Calculated properties

## ZnV2O4 in Cm, monoclinic
r2SCAN+U results
remark: has imaginary modes
phonon ω_min (imaginary modes negative): -64 cm⁻¹
maximum phonon frequency: 701 cm⁻¹
highest zone-centre LO frequency: 697 cm⁻¹

## Ba3SrTa2O9 in P-3m1
DFT (r2SCAN) results
remark: has imaginary modes
phonon ω_min (imaginary modes negative): -106 cm⁻¹
maximum phonon frequency: 851 cm⁻¹
highest zone-centre LO frequency: 843 cm⁻¹

## Li8IrO6 in R-3
DFT (r2SCAN) results
remark: has imaginary modes
phonon ω_min (imaginary modes negative): -76 cm⁻¹

## TmCuSn in P63/mmc
DFT (r2SCAN) results
remark: has imaginary modes
phonon ω_min (imaginary modes negative): -109 cm⁻¹
maximum phonon frequency: 221 cm⁻¹

## NaZnMoO4(OH) in Pnma, orthorhombic
DFT (r2SCAN) results
remark: has imaginary modes
phonon ω_min (imaginary modes negative): -22 cm⁻¹
maximum phonon frequency: 3537 cm⁻¹
highest zone-centre LO frequency: 3537 cm⁻¹

## Rb3Mn2Br7 in I4/mmm, tetragonal
r2SCAN+U+rVV10 results
remark: has imaginary modes
phonon ω_min (imaginary modes negative): -10 cm⁻¹
maximum phonon frequency: 212 cm⁻¹
highest zone-centre LO frequency: 212 cm⁻¹

## In2GeTe4 in I-42m, tetragonal
r2SCAN+rVV10 results
remark: has imaginary modes
phonon ω_min (imaginary modes negative): -24 cm⁻¹

## FeTaNbO6 in P42nm, tetragonal
r2SCAN+U results
remark: has imaginary modes
phonon ω_min (imaginary modes negative): -40 cm⁻¹
maximum phonon frequency: 875 cm⁻¹